Computed values

Within DFT-LDA, Zn5S3SeTe (R3m) is found to have a theoretical direct band gap of 0.202 eV. Within DFT (PBEsol), rhombohedral NaLiTaNbO6 (R3, no. 146) is found to have a volume of 11 Å³ per atom. Within MACE-MPA-0 (machine-learned potential), tetragonal PbSi4 (I-4m2, no. 119) is found to have a lowest zone-centre optic mode frequency (negative when imaginary) of 40.48 cm⁻¹. Within PET-OMat-S (machine-learned potential), orthorhombic Fe3Pt3Pd2Ni4 (Pmm2, no. 25) (strained +2.25% in shear between [010] and [100]) is found to have a strain energy Es of 2.340 meV atom⁻¹ and a shear component of the stress tensor of 2.536 GPa.